Relaxed structures from a DFT study of Si on C's site at the C core of the basal 90° Shockley partial in SiC (P63mc)

They can include metastable forms and reference structures, such as a clean host or a free molecule. Learned potentials proposed many of the starting structures, and made any amorphous part.

The defect in the dipole's cell (C447Si449, charge -2), relaxed in r2SCAN:
896
Lattice="19.5527 -20.1928 -1.5565 17.7566 20.1928 1.5522 0 0 12.3107" pbc="T T T"
Si 8.989 -2.36 -0.155
C 17.572 -17.965 -0.011
Si 19.366 -17.343 -0.004
C 19.452 -15.449 -0.006
Si 15.939 -14.794 -0.009
Si 21.244 -14.826 -0.005
C 15.971 -12.904 -0.011
C 21.283 -12.921 -0.009
Si 14.207 -12.272 -0.011
Si 19.513 -12.288 -0.01
Si 24.855 -12.314 -0.014
C 14.207 -10.401 -0.013
C 19.521 -10.396 -0.012
C 24.866 -10.399 -0.012
Si 12.431 -9.788 -0.014
Si 17.743 -9.764 -0.013
Si 23.085 -9.758 -0.012
Si 28.434 -9.763 -0.015
C 12.416 -7.919 -0.02
C 17.723 -7.873 -0.015
C 23.077 -7.846 -0.012
C 28.442 -7.831 -0.009
Si 8.887 -7.353 -0.025
Si 14.173 -7.278 -0.016
Si 19.491 -7.241 -0.014
Si 24.859 -7.2 -0.01
Si 30.233 -7.207 -0.017
C 8.894 -5.511 -0.046
C 14.137 -5.406 -0.018
C 19.442 -5.352 -0.016
C 24.831 -5.287 -0.006
C 30.258 -5.289 -0.021
Si 10.647 -4.88 -0.017
Si 5.398 -4.816 -0.01
Si 15.88 -4.747 -0.017
Si 21.205 -4.707 -0.016
Si 32.077 -4.691 -0.011
Si 26.619 -4.62 0.029
C 10.665 -3.05 -0.02
C 5.458 -2.941 -0.007
C 15.794 -2.859 -0.018
C 21.098 -2.813 -0.021
C 32.156 -2.784 -0.015
Si 14.008 -2.255 -0.02
Si 3.762 -2.239 0.015
Si 19.278 -2.198 -0.02
Si 24.646 -2.117 0.007
Si 30.371 -2.108 -0.029
C 13.859 -0.367 -0.025
C 19.089 -0.313 -0.025
C 35.987 -0.304 -0.005
C 26.566 -2.685 0.089
C 3.965 -0.342 0.052
Si 5.811 0.25 0.118
Si 27.172 0.537 0.368
Si 9.598 0.268 0.984
C 8.053 -3.032 1.384
Si 25.083 0.534 1.399
C 9.016 2.142 1.395
C 20.222 -17.981 1.539
C 22.117 -15.467 1.536
C 16.805 -15.432 1.529
Si 23.923 -14.857 1.533
Si 18.584 -14.808 1.53
C 13.327 -12.882 1.528
C 18.623 -12.912 1.528
C 23.953 -12.94 1.527
Si 16.857 -12.279 1.527
Si 22.18 -12.298 1.529
C 11.551 -10.41 1.528
C 16.861 -10.397 1.526
C 22.192 -10.395 1.527
C 27.541 -10.408 1.524
Si 9.774 -9.806 1.528
Si 15.085 -9.772 1.526
Si 20.41 -9.762 1.527
Si 25.762 -9.757 1.526
C 9.767 -7.947 1.52
C 15.065 -7.892 1.523
C 20.393 -7.863 1.526
C 25.763 -7.833 1.528
Si 11.533 -7.324 1.525
Si 16.825 -7.254 1.524
Si 22.168 -7.227 1.526
Si 27.549 -7.19 1.534
C 6.248 -5.463 1.528
C 11.518 -5.472 1.523
C 16.779 -5.372 1.523
C 22.122 -5.332 1.526
C 27.556 -5.269 1.545
Si 8.023 -4.877 1.468
Si 13.247 -4.781 1.522
Si 18.532 -4.726 1.523
Si 23.894 -4.677 1.53
Si 29.383 -4.657 1.532
C 2.865 -2.874 1.549
C 13.188 -2.897 1.52
C 18.431 -2.835 1.52
C 23.782 -2.783 1.531
C 29.452 -2.759 1.533
Si 6.336 -2.362 1.534
Si 11.412 -2.306 1.514
Si 16.629 -2.215 1.522
Si 21.945 -2.176 1.525
Si 33.11 -2.174 1.529
C 11.276 -0.418 1.504
C 16.458 -0.329 1.516
C 21.706 -0.294 1.522
C 33.348 -0.281 1.502
Si 14.65 0.287 1.527
Si 19.907 0.327 1.526
Si 35.149 0.336 1.527
Si 29.923 0.394 1.524
C 14.412 2.185 1.518
C 19.735 2.22 1.53
C 24.915 2.385 1.547
Si 10.79 2.776 1.504
Si 16.17 2.825 1.526
Si 21.475 2.864 1.532
Si 31.857 2.895 1.545
C 5.245 4.703 1.544
C 10.706 4.68 1.522
C 16.081 4.718 1.532
C 21.403 4.748 1.541
C 31.921 4.78 1.544
Si 7.061 5.298 1.524
Si 12.482 5.323 1.532
Si 17.846 5.356 1.535
Si 23.151 5.403 1.549
Si 28.428 5.459 1.548
C 7.079 7.228 1.533
C 12.451 7.235 1.536
C 17.804 7.252 1.54
C 23.122 7.281 1.548
C 28.428 7.322 1.543
Si 10.657 7.851 1.536
Si 16.017 7.87 1.539
Si 21.345 7.887 1.544
Si 26.653 7.916 1.55
C 10.659 9.774 1.541
C 16.008 9.766 1.542
C 21.329 9.763 1.544
C 26.645 9.773 1.543
Si 14.23 10.402 1.542
Si 19.558 10.395 1.544
Si 24.869 10.383 1.544
C 24.867 12.247 1.543
C 14.249 12.309 1.546
C 19.568 12.283 1.547
Si 16.037 12.928 1.548
Si 21.344 12.897 1.547
Si 27.661 -2.094 1.606
C 1.299 -0.318 1.552
Si 3.101 0.3 1.568
C 3.337 2.195 1.557
C 30.082 2.288 1.558
Si 5.176 2.799 1.558
Si 26.665 2.991 1.6
C 26.668 4.846 1.573
C 16.088 14.822 1.552
C 21.377 14.774 1.551
Si 17.884 15.448 1.554
C 17.986 17.343 1.56
Si 16.243 17.993 1.555
C 6.486 -0.51 1.675
C 28.154 -0.24 1.737
Si 8.193 -0.429 2.455
C 8.878 -5.482 3.036
C 10.611 -2.98 3.039
Si 8.84 -2.497 3.009
Si 24.687 -2.121 3.04
C 13.83 -0.351 3.043
C 24.419 -0.238 2.995
C 30.814 -0.249 3.015
Si 22.562 0.359 3.041
Si 7.966 2.667 3.009
C 7.962 4.624 3.037
C 17.568 -17.964 3.069
Si 19.363 -17.342 3.075
C 19.45 -15.448 3.071
Si 15.949 -14.78 3.068
Si 21.242 -14.825 3.072
C 15.977 -12.896 3.067
C 21.281 -12.92 3.068
Si 14.209 -12.273 3.068
Si 19.512 -12.288 3.068
Si 24.858 -12.317 3.062
C 14.207 -10.402 3.066
C 19.521 -10.396 3.066
C 24.868 -10.4 3.065
Si 12.432 -9.788 3.067
Si 17.742 -9.765 3.066
Si 23.086 -9.759 3.066
Si 28.434 -9.763 3.065
C 12.419 -7.923 3.064
C 17.722 -7.874 3.064
C 23.078 -7.846 3.065
C 28.442 -7.831 3.073
Si 8.883 -7.336 3.054
Si 14.173 -7.275 3.062
Si 19.49 -7.241 3.064
Si 24.86 -7.202 3.066
Si 30.234 -7.208 3.075
C 14.137 -5.405 3.058
C 19.44 -5.353 3.064
C 24.834 -5.291 3.066
C 30.26 -5.29 3.084
Si 5.404 -4.819 3.079
Si 10.636 -4.842 3.052
Si 15.877 -4.742 3.061
Si 21.202 -4.709 3.064
Si 32.084 -4.698 3.075
Si 26.622 -4.622 3.074
C 5.473 -2.948 3.087
C 15.791 -2.854 3.058
C 21.09 -2.817 3.063
C 32.176 -2.803 3.08
C 26.574 -2.69 3.076
Si 3.764 -2.247 3.091
Si 13.998 -2.233 3.064
Si 19.272 -2.2 3.063
Si 30.409 -2.112 3.07
C 3.883 -0.35 3.114
C 19.067 -0.316 3.059
C 35.98 -0.303 3.079
Si 5.664 0.246 3.143
Si 11.965 0.229 3.091
Si 0.484 0.319 3.102
Si 17.265 0.309 3.065
Si 32.557 0.361 3.054
C 6.053 2.131 3.077
C 11.699 2.141 3.05
C 17.082 2.205 3.066
C 22.361 2.245 3.074
C 32.706 2.255 3.078
C 27.528 2.377 3.146
Si 2.485 2.825 3.103
Si 13.47 2.788 3.065
Si 18.831 2.842 3.068
Si 24.075 2.929 3.097
Si 34.482 2.871 3.079
Si 29.277 3 3.092
C 13.396 4.693 3.068
C 18.749 4.73 3.074
C 24.035 4.799 3.099
C 29.301 4.851 3.083
Si 9.767 5.27 3.065
Si 15.167 5.338 3.074
Si 20.505 5.373 3.078
Si 25.786 5.445 3.106
Si 31.071 5.438 3.082
C 9.76 7.209 3.073
C 15.13 7.243 3.077
C 20.467 7.261 3.081
C 25.772 7.309 3.092
Si 7.981 7.858 3.073
Si 13.338 7.861 3.078
Si 18.686 7.877 3.08
Si 23.996 7.904 3.087
Si 29.312 7.922 3.083
C 13.334 9.77 3.082
C 18.673 9.764 3.082
C 23.984 9.767 3.083
Si 11.554 10.417 3.081
Si 16.899 10.398 3.082
Si 22.211 10.39 3.084
C 11.567 12.344 3.085
C 16.915 12.296 3.086
C 22.214 12.266 3.085
Si 13.365 12.95 3.084
Si 18.697 12.917 3.087
Si 23.989 12.868 3.082
C 18.744 14.805 3.092
C 13.406 14.851 3.086
Si 20.531 15.427 3.093
Si 15.216 15.466 3.09
C 15.317 17.364 3.092
Si 18.893 17.978 3.1
Si 27.876 0.565 3.441
Si 29.966 0.542 4.472
C 20.222 -17.978 4.613
Si 22.036 -17.363 4.619
C 22.117 -15.464 4.61
C 16.802 -15.433 4.608
Si 23.923 -14.855 4.605
Si 18.583 -14.809 4.609
C 13.324 -12.888 4.607
C 18.622 -12.912 4.607
C 23.954 -12.939 4.602
Si 16.857 -12.278 4.607
Si 22.18 -12.297 4.605
C 11.551 -10.41 4.605
C 16.86 -10.396 4.605
C 22.192 -10.395 4.605
C 27.54 -10.409 4.6
Si 9.774 -9.804 4.603
Si 15.084 -9.769 4.604
Si 20.41 -9.761 4.604
Si 25.762 -9.756 4.604
C 9.766 -7.946 4.593
C 15.063 -7.888 4.603
C 20.395 -7.86 4.603
C 25.761 -7.83 4.606
Si 11.527 -7.31 4.599
Si 16.823 -7.252 4.602
Si 22.171 -7.224 4.604
Si 27.544 -7.181 4.612
C 6.244 -5.478 4.611
C 11.509 -5.454 4.593
C 16.775 -5.37 4.602
C 22.129 -5.326 4.603
C 27.534 -5.245 4.624
Si 8.011 -4.888 4.594
Si 13.245 -4.774 4.596
Si 18.527 -4.725 4.602
Si 23.905 -4.67 4.603
Si 29.337 -4.606 4.608
C 8.03 -3.06 4.572
C 2.875 -2.87 4.635
C 13.181 -2.911 4.591
C 18.422 -2.834 4.602
C 23.816 -2.767 4.594
C 29.335 -2.632 4.604
Si 6.366 -2.29 4.619
Si 11.399 -2.259 4.583
Si 16.616 -2.214 4.602
Si 21.956 -2.174 4.595
Si 33.121 -2.175 4.611
C 11.282 -0.464 4.565
C 6.478 -0.406 4.639
C 16.43 -0.33 4.606
C 21.706 -0.294 4.571
C 33.349 -0.282 4.609
Si 8.36 0.283 4.574
Si 14.605 0.281 4.606
Si 19.904 0.327 4.589
Si 35.148 0.337 4.621
Si 25.124 0.386 4.595
C 8.819 2.139 4.598
C 3.36 2.186 4.646
C 14.407 2.182 4.603
C 19.729 2.22 4.605
C 24.963 2.284 4.628
C 30.14 2.391 4.621
Si 10.701 2.664 4.593
Si 5.21 2.768 4.647
Si 16.164 2.82 4.606
Si 21.468 2.864 4.61
Si 31.89 2.938 4.618
C 10.668 4.623 4.602
C 5.258 4.683 4.627
C 16.081 4.715 4.611
C 21.4 4.75 4.617
C 26.666 4.833 4.648
C 31.94 4.81 4.619
Si 7.072 5.282 4.599
Si 12.458 5.293 4.607
Si 17.845 5.355 4.614
Si 23.144 5.416 4.625
Si 28.428 5.449 4.631
C 7.082 7.22 4.607
C 12.441 7.219 4.613
C 17.804 7.251 4.618
C 23.118 7.289 4.625
C 28.428 7.316 4.624
Si 10.655 7.851 4.612
Si 16.017 7.87 4.617
Si 21.342 7.889 4.621
Si 26.653 7.916 4.628
C 10.659 9.774 4.618
C 16.008 9.766 4.62
C 21.327 9.764 4.622
C 26.645 9.772 4.62
Si 14.23 10.404 4.62
Si 19.557 10.396 4.622
Si 24.87 10.385 4.621
C 14.249 12.312 4.623
C 19.567 12.284 4.625
C 24.866 12.25 4.62
Si 16.038 12.93 4.625
Si 21.344 12.897 4.626
C 16.088 14.824 4.628
C 21.379 14.774 4.63
Si 17.886 15.45 4.632
C 17.989 17.347 4.64
Si 16.242 17.994 4.634
Si 27.382 -2.066 4.671
C 1.327 -0.319 4.652
Si 3.153 0.291 4.687
Si 26.671 2.973 4.673
C 26.897 -0.234 4.797
C 8.792 -0.575 6.017
C 17.571 -17.964 6.143
Si 19.365 -17.341 6.149
C 19.451 -15.447 6.148
Si 15.939 -14.793 6.146
Si 21.243 -14.824 6.148
C 15.97 -12.903 6.145
C 21.282 -12.92 6.145
Si 14.206 -12.271 6.144
Si 19.513 -12.287 6.145
Si 24.853 -12.309 6.14
C 14.205 -10.4 6.142
C 19.521 -10.395 6.143
C 24.865 -10.396 6.142
Si 12.429 -9.784 6.144
Si 17.743 -9.763 6.143
Si 23.085 -9.756 6.143
Si 28.434 -9.763 6.14
C 12.413 -7.914 6.141
C 17.723 -7.872 6.141
C 23.077 -7.845 6.143
C 28.442 -7.831 6.146
Si 8.887 -7.349 6.135
Si 14.169 -7.272 6.141
Si 19.491 -7.24 6.141
Si 24.859 -7.2 6.145
Si 30.233 -7.207 6.138
C 8.889 -5.511 6.122
C 14.13 -5.4 6.14
C 19.441 -5.351 6.14
C 24.831 -5.287 6.149
C 30.258 -5.289 6.134
Si 10.629 -4.827 6.127
Si 15.871 -4.74 6.139
Si 21.204 -4.707 6.14
Si 32.077 -4.69 6.144
C 10.605 -2.98 6.119
C 15.776 -2.853 6.14
C 21.095 -2.812 6.136
C 32.156 -2.784 6.14
Si 8.859 -2.348 6.077
Si 13.976 -2.237 6.131
Si 19.273 -2.197 6.138
Si 30.371 -2.108 6.126
C 19.074 -0.312 6.139
C 24.241 -0.263 6.098
C 30.634 -0.216 6.078
Si 11.922 0.216 6.099
Si 17.255 0.31 6.146
Si 22.498 0.35 6.121
Si 32.488 0.372 6.125
C 11.69 2.131 6.132
C 17.079 2.204 6.147
C 22.353 2.245 6.144
Si 13.461 2.782 6.136
Si 18.83 2.839 6.147
Si 24.07 2.934 6.15
C 13.389 4.688 6.146
Si 9.767 5.279 6.141
Si 15.162 5.334 6.148
Si 7.98 7.858 6.149
Si 5.406 -4.812 6.15
Si 26.619 -4.62 6.184
C 5.48 -2.931 6.16
C 26.566 -2.685 6.244
Si 3.785 -2.235 6.18
Si 24.646 -2.117 6.162
C 13.786 -0.357 6.157
C 4.03 -0.349 6.238
C 35.993 -0.304 6.155
Si 0.483 0.321 6.176
C 6.11 2.132 6.204
C 32.694 2.257 6.156
C 27.517 2.354 6.224
Si 7.965 2.742 6.15
Si 29.269 2.948 6.175
Si 34.477 2.869 6.16
C 7.958 4.666 6.151
C 18.748 4.729 6.153
C 24.033 4.802 6.156
C 29.295 4.82 6.169
Si 20.505 5.371 6.156
Si 25.786 5.443 6.18
Si 31.064 5.427 6.16
C 9.763 7.214 6.15
C 15.128 7.24 6.153
C 20.467 7.26 6.159
C 25.772 7.308 6.169
Si 13.337 7.857 6.151
Si 18.686 7.877 6.158
Si 23.996 7.903 6.164
Si 29.312 7.924 6.161
C 13.335 9.766 6.157
C 18.673 9.764 6.16
C 23.984 9.767 6.161
Si 11.556 10.412 6.158
Si 16.899 10.398 6.16
Si 22.21 10.388 6.161
C 11.573 12.332 6.162
C 16.915 12.297 6.163
C 22.212 12.262 6.163
Si 13.367 12.947 6.164
Si 18.697 12.918 6.165
Si 23.987 12.861 6.162
C 13.413 14.847 6.168
C 18.746 14.806 6.17
Si 20.534 15.43 6.173
Si 15.22 15.465 6.169
C 15.324 17.363 6.173
Si 18.902 17.979 6.184
Si 5.977 0.21 6.294
Si 27.172 0.537 6.523
Si 9.316 0.205 7.491
C 8.039 -3.081 7.609
Si 25.084 0.534 7.553
C 8.965 2.12 7.639
C 20.219 -17.979 7.691
Si 22.034 -17.363 7.695
C 22.114 -15.463 7.689
C 16.804 -15.431 7.684
Si 23.919 -14.853 7.682
Si 18.584 -14.807 7.685
C 13.327 -12.882 7.684
C 18.622 -12.911 7.683
C 23.952 -12.936 7.68
Si 16.857 -12.279 7.682
Si 22.179 -12.296 7.683
C 11.551 -10.411 7.683
C 16.86 -10.397 7.681
C 22.191 -10.394 7.682
C 27.541 -10.405 7.68
Si 9.775 -9.805 7.684
Si 15.084 -9.771 7.681
Si 20.409 -9.762 7.682
Si 25.761 -9.755 7.681
C 9.766 -7.946 7.678
C 15.065 -7.891 7.677
C 20.393 -7.862 7.681
C 25.762 -7.831 7.683
Si 11.525 -7.305 7.678
Si 16.824 -7.252 7.679
Si 22.168 -7.226 7.681
Si 27.549 -7.19 7.689
C 6.243 -5.473 7.689
C 11.5 -5.444 7.675
C 16.776 -5.37 7.677
C 22.123 -5.332 7.681
C 27.556 -5.269 7.7
Si 8.019 -4.896 7.652
Si 13.233 -4.769 7.673
Si 18.528 -4.724 7.678
Si 23.894 -4.677 7.685
Si 29.383 -4.657 7.687
C 2.874 -2.875 7.709
C 13.155 -2.884 7.676
C 18.422 -2.833 7.676
C 23.782 -2.783 7.686
C 29.452 -2.76 7.688
Si 6.363 -2.368 7.718
Si 11.366 -2.277 7.657
Si 16.613 -2.212 7.676
Si 21.945 -2.176 7.68
Si 33.109 -2.174 7.683
C 11.139 -0.4 7.703
C 1.324 -0.318 7.714
C 16.413 -0.328 7.69
C 21.707 -0.293 7.676
C 33.347 -0.281 7.656
Si 3.143 0.297 7.728
Si 14.577 0.282 7.694
Si 19.907 0.328 7.68
Si 35.147 0.337 7.681
Si 29.923 0.395 7.679
C 3.345 2.193 7.716
C 14.394 2.181 7.686
C 19.736 2.22 7.684
C 30.082 2.288 7.713
C 24.916 2.386 7.702
Si 10.754 2.75 7.668
Si 5.185 2.783 7.711
Si 16.158 2.819 7.684
Si 21.475 2.865 7.687
Si 31.856 2.895 7.7
C 5.247 4.696 7.7
C 10.693 4.665 7.684
C 16.076 4.713 7.688
C 21.403 4.749 7.696
C 26.668 4.846 7.728
C 31.92 4.781 7.699
Si 7.056 5.315 7.678
Si 12.472 5.312 7.685
Si 17.842 5.354 7.691
Si 23.151 5.403 7.704
Si 28.428 5.459 7.703
C 7.076 7.239 7.689
C 12.448 7.229 7.692
C 17.802 7.25 7.695
C 23.122 7.281 7.703
C 28.428 7.322 7.699
Si 10.657 7.851 7.691
Si 16.015 7.868 7.694
Si 21.344 7.886 7.699
Si 26.653 7.917 7.705
C 10.659 9.774 7.696
C 16.008 9.764 7.698
C 21.329 9.761 7.7
C 26.645 9.775 7.698
Si 14.23 10.401 7.698
Si 19.558 10.395 7.699
Si 24.869 10.384 7.7
C 24.866 12.246 7.699
C 14.249 12.308 7.702
C 19.568 12.284 7.703
Si 16.038 12.928 7.703
Si 21.345 12.898 7.703
C 16.089 14.822 7.707
C 21.382 14.776 7.708
Si 17.886 15.448 7.71
C 17.991 17.343 7.718
Si 16.247 17.993 7.712
Si 27.661 -2.094 7.761
Si 26.665 2.991 7.755
C 28.154 -0.24 7.892
C 6.707 -0.538 7.982
C 8.228 -0.536 8.761
Si 8.788 -2.357 9.111
C 24.421 -0.238 9.15
C 17.566 -17.964 9.223
Si 19.361 -17.341 9.227
C 19.449 -15.447 9.225
Si 15.95 -14.78 9.224
Si 21.24 -14.823 9.226
C 15.977 -12.896 9.223
C 21.281 -12.919 9.223
Si 14.209 -12.273 9.223
Si 19.511 -12.287 9.223
Si 24.854 -12.311 9.217
C 14.207 -10.402 9.221
C 19.52 -10.395 9.221
C 24.866 -10.397 9.22
Si 12.431 -9.787 9.219
Si 17.742 -9.765 9.22
Si 23.085 -9.757 9.221
Si 28.434 -9.761 9.221
C 12.417 -7.92 9.212
C 17.722 -7.874 9.218
C 23.078 -7.845 9.221
C 28.441 -7.83 9.229
Si 8.884 -7.343 9.216
Si 14.172 -7.276 9.213
Si 19.49 -7.241 9.219
Si 24.859 -7.201 9.222
Si 30.234 -7.207 9.23
C 8.878 -5.495 9.205
C 14.134 -5.403 9.208
C 19.44 -5.353 9.217
C 24.834 -5.29 9.221
C 30.26 -5.289 9.239
Si 5.402 -4.821 9.237
Si 10.612 -4.821 9.203
Si 15.874 -4.742 9.213
Si 21.202 -4.709 9.218
Si 32.084 -4.698 9.23
Si 26.622 -4.622 9.229
C 10.566 -2.934 9.206
C 15.779 -2.852 9.214
C 21.09 -2.817 9.217
C 32.175 -2.803 9.235
C 26.575 -2.69 9.231
Si 13.981 -2.242 9.212
Si 19.272 -2.199 9.215
Si 24.688 -2.121 9.194
Si 30.409 -2.112 9.225
C 19.068 -0.315 9.21
C 35.978 -0.302 9.23
C 30.813 -0.25 9.17
Si 0.481 0.321 9.248
Si 17.267 0.311 9.213
Si 22.565 0.359 9.194
Si 32.555 0.361 9.208
C 6.058 2.131 9.245
C 11.678 2.125 9.229
C 17.085 2.206 9.218
C 22.363 2.246 9.228
C 32.706 2.256 9.232
Si 7.94 2.729 9.155
Si 13.463 2.78 9.226
Si 18.834 2.843 9.221
Si 34.481 2.872 9.233
Si 29.277 3 9.248
C 7.949 4.656 9.198
C 13.385 4.684 9.226
C 18.749 4.731 9.228
C 29.302 4.851 9.238
Si 9.76 5.277 9.218
Si 15.162 5.334 9.229
Si 20.506 5.373 9.233
Si 31.071 5.438 9.238
C 9.759 7.212 9.229
C 15.126 7.24 9.233
C 20.467 7.261 9.237
C 25.773 7.309 9.247
Si 7.979 7.864 9.229
Si 13.335 7.858 9.232
Si 18.686 7.877 9.234
Si 23.996 7.903 9.242
Si 29.312 7.921 9.238
C 13.333 9.768 9.237
C 18.673 9.764 9.237
C 23.984 9.766 9.239
Si 11.554 10.418 9.236
Si 16.899 10.398 9.237
Si 22.21 10.388 9.239
C 11.567 12.344 9.24
C 16.916 12.296 9.241
C 22.211 12.262 9.241
Si 13.364 12.95 9.239
Si 18.697 12.917 9.243
Si 23.986 12.863 9.238
C 18.746 14.805 9.248
C 13.406 14.851 9.241
Si 20.534 15.427 9.249
Si 15.216 15.466 9.245
C 15.316 17.364 9.246
C 5.472 -2.949 9.259
Si 3.77 -2.25 9.251
C 3.943 -0.351 9.281
C 13.734 -0.361 9.256
Si 5.745 0.231 9.342
Si 11.853 0.218 9.273
C 27.528 2.377 9.301
Si 24.076 2.929 9.252
C 24.036 4.8 9.254
Si 25.786 5.445 9.261
Si 18.902 17.978 9.257
Si 27.876 0.565 9.597
Si 8.307 0.215 10.488
Si 29.966 0.541 10.627
Si 11.529 -7.316 10.746
C 11.51 -5.456 10.736
Si 8.02 -4.865 10.738
Si 13.252 -4.794 10.749
C 8.049 -3.007 10.702
C 13.197 -2.92 10.748
C 23.817 -2.767 10.748
Si 21.958 -2.174 10.748
C 16.444 -0.33 10.749
C 21.711 -0.294 10.723
Si 14.635 0.287 10.747
Si 19.911 0.327 10.738
C 8.785 2.091 10.683
Si 10.692 2.678 10.744
C 20.217 -17.978 10.766
Si 22.029 -17.359 10.772
C 22.114 -15.461 10.764
C 16.802 -15.434 10.763
Si 18.584 -14.809 10.765
Si 23.919 -14.849 10.76
C 13.324 -12.889 10.762
C 18.623 -12.912 10.763
C 23.952 -12.935 10.757
Si 16.857 -12.279 10.762
Si 22.179 -12.296 10.761
C 11.553 -10.411 10.759
C 16.86 -10.397 10.76
C 22.191 -10.394 10.76
C 27.539 -10.409 10.757
Si 9.775 -9.809 10.759
Si 15.084 -9.77 10.758
Si 20.41 -9.761 10.76
Si 25.761 -9.756 10.76
C 9.769 -7.952 10.75
C 15.064 -7.889 10.755
C 20.395 -7.86 10.758
C 25.761 -7.83 10.762
Si 16.824 -7.253 10.756
Si 22.171 -7.224 10.759
Si 27.544 -7.181 10.768
C 6.253 -5.469 10.768
C 16.777 -5.371 10.753
C 22.13 -5.326 10.758
C 27.534 -5.245 10.779
Si 18.53 -4.726 10.755
Si 23.906 -4.67 10.758
Si 29.337 -4.606 10.764
C 2.864 -2.872 10.785
C 18.424 -2.835 10.754
C 29.335 -2.632 10.76
Si 11.428 -2.367 10.756
Si 6.362 -2.302 10.795
Si 16.622 -2.216 10.751
Si 33.12 -2.175 10.765
Si 27.382 -2.066 10.827
C 1.317 -0.318 10.793
C 33.347 -0.282 10.763
Si 3.129 0.299 10.817
Si 35.145 0.337 10.773
Si 25.124 0.386 10.751
C 3.348 2.192 10.795
C 14.42 2.183 10.753
C 19.733 2.22 10.758
C 24.962 2.283 10.784
C 30.14 2.391 10.776
Si 5.192 2.786 10.794
Si 16.176 2.825 10.758
Si 21.47 2.865 10.764
Si 31.89 2.938 10.774
Si 26.671 2.973 10.829
C 10.658 4.621 10.761
C 5.249 4.695 10.778
C 16.083 4.717 10.765
C 21.401 4.75 10.771
C 26.666 4.833 10.804
C 31.941 4.809 10.775
Si 7.06 5.301 10.753
Si 12.456 5.293 10.763
Si 17.847 5.357 10.768
Si 23.145 5.416 10.78
Si 28.428 5.448 10.787
C 7.078 7.23 10.764
C 12.438 7.218 10.769
C 17.805 7.252 10.773
C 23.118 7.289 10.78
C 28.428 7.315 10.779
Si 10.653 7.853 10.768
Si 16.017 7.87 10.771
Si 21.342 7.889 10.777
Si 26.653 7.915 10.783
C 10.659 9.775 10.773
C 16.008 9.766 10.775
C 21.327 9.764 10.778
C 26.645 9.771 10.776
Si 14.23 10.404 10.774
Si 19.557 10.395 10.777
Si 24.869 10.383 10.777
C 24.866 12.248 10.776
C 14.249 12.312 10.778
C 19.567 12.283 10.781
Si 16.038 12.929 10.779
Si 21.344 12.896 10.781
C 16.088 14.823 10.783
C 21.379 14.772 10.787
Si 17.884 15.449 10.786
C 17.986 17.346 10.791
Si 16.241 17.994 10.787
C 11.093 -0.532 10.905
C 6.556 -0.403 10.902
C 26.897 -0.234 10.953
C 9.58 -0.541 11.565
C 30.635 -0.216 12.234
C 24.241 -0.263 12.254
Si 12.077 0.217 12.302
Si 0.472 0.322 12.323
Si 17.28 0.312 12.289
Si 22.498 0.349 12.276
Si 32.489 0.371 12.281
C 11.714 2.12 12.27
C 17.089 2.206 12.297
C 22.353 2.245 12.3
C 32.694 2.257 12.312
Si 7.951 2.733 12.26
Si 13.486 2.794 12.286
Si 18.837 2.842 12.3
Si 24.07 2.933 12.306
Si 29.269 2.948 12.33
Si 34.478 2.868 12.316
C 7.952 4.657 12.289
C 13.393 4.693 12.3
C 18.751 4.73 12.307
C 24.033 4.801 12.312
C 29.295 4.82 12.324
Si 9.762 5.281 12.299
Si 15.168 5.339 12.303
Si 20.507 5.373 12.311
Si 25.786 5.443 12.336
Si 31.065 5.427 12.316
C 9.76 7.214 12.305
C 15.129 7.243 12.308
C 20.468 7.261 12.315
C 25.772 7.308 12.324
Si 7.978 7.86 12.306
Si 13.338 7.86 12.306
Si 18.687 7.878 12.313
Si 23.996 7.903 12.319
Si 29.313 7.922 12.315
C 13.335 9.767 12.311
C 18.673 9.764 12.315
C 23.984 9.766 12.317
Si 11.556 10.413 12.313
Si 16.898 10.398 12.315
Si 22.212 10.389 12.317
C 11.573 12.332 12.318
C 16.915 12.296 12.318
C 22.215 12.266 12.319
Si 13.367 12.947 12.319
Si 18.696 12.917 12.32
Si 23.992 12.865 12.317
C 13.412 14.847 12.323
C 18.742 14.805 12.324
Si 20.529 15.427 12.326
Si 15.219 15.465 12.323
C 15.322 17.363 12.327
Si 18.893 17.979 12.334
C 6.076 2.148 12.35
C 27.517 2.354 12.38
